Calculated properties

Crystal, Symmetry, Case, Theory, Remark, Result
bare TiN(100) surface, -, "surface Ti atom (bonded to 5 N, and to Cl of the adsorbate; level with the adsorbate-free surface's top heavy atom; one of 2 alike) beside intact adsorbed SOCl2, coverage = 0.86/nm2", r2SCAN ΔSCF on r2SCAN+rVV10 geometries, "its lab check passed, but had no case like this; partly dissociated, with a bond stretched by over 18%; its calibration, in a metal, may not carry over; at best metastable, as a reacted form is lower", "core-level Ti 2p3/2 binding energy (from the Fermi level, calibrated to one measured line) 455.02 eV"
Ga-Zn-O in the amorphous phase (Ga:Zn at. ratio 1:5), -, "Zn atom (bonded to 4 O at 1.91 to 2.08 Å) (the higher in coupling of 2 such), defect-free, melt-quenched sample 4", HSE06 on r2SCAN geometries, such values missed their lab check; a learned potential made the glass, quadrupole coupling C_Q of ⁶⁷Zn 30.7 MHz
gaseous IrMe(CO)2, -, name: dicarbonyl(methyl)iridium, G0W0@ωB97X-D3(BJ)//ωB97X-D3(BJ), not checked against measurements, "binding energy of occupied level 13 (counted from the highest, with levels of like energy grouped) 34.9 eV"
hexagonal tungsten monocarbide, P-6m2, "WC-type phase, under pure shear stress on (11-20) along [0001]", DFT-PBEsol, not checked against measurements, engineering shear strain at the peak stress 21 %
bare Si(100) in the p(2×2) buckled-dimer reconstruction, -, "N atom (in C4H12NSi; bonded to 2 C and Si, and to Si of the surface) of reacted SiH2(NEt2)2 (split into C4H12NSi (on Si) and C4H10N (on Si)), coverage = 0.42/nm2", r2SCAN+rVV10, other products may be lower, bond length N-C 1.51 Å; bond length N-Si 1.88 Å; bond length N-Si (to the surface) 1.96 Å; height above the adsorbate-free surface's top heavy atom 1.5 Å
tetragonal SrTiO3, I4/mcm, "Cd on Ti's site, charge -1, spin 1/2, about C1 symmetry, nucleus: Sr with 11 O at 2.45 to 2.96 Å, 2.81 Å from the atom with the most spin", PBEsol on HSE06 geometries, this charge is never the stable one; some of the distortion may be the host's own, quadrupole coupling eQVzz/h of ⁸⁷Sr -32.6 MHz; net spin on the atom (in its Voronoi cell) -0.003 electrons
the aqueous cleavage of the Hf-O bond of Hf(OSiH3)2(OH)-OSiH3 (a cluster model of a silicate of Hf) by H2O2 (keeping its O-O bond), -, "3 further explicit waters, etchant at 1 mol/L, a path on which the metal first binds the new group", ωB97M-V/SMD//B3LYP-D4, "this method missed its lab check; includes the metal's uptake of water; the metal may hold too few waters; forms with a further bridge, which can be much lower, were left out", electronic energy of the product complex relative to the separated reactants -98.1 kJ/mol
*CH₃CH₂CH → *CH₃CH₂C + *H on Ni₂Al₃(10-11) (Al-terminated), -, -, r2SCAN+rVV10//rev-vdW-DF2, the same calculation in rev-vdW-DF2 missed its lab check, activation barrier from the adsorbed reactant 1.28 eV